Simulation summary

Formula, Method, Lattice constant a [Å], Lattice constant c [Å], Density [g/cm³], Mean distance to the nearest neighbour [Å], Shortest distance from Ti to its first shell of neighbours [Å], Longest distance from Ti to its first shell of neighbours [Å], observed
α2-Ti3Ga, GGA-PBEsol, 5.614, 4.591, 5.653, 2.758, 2.747, 2.867, a = 5.75 Å (Ni3Sn type)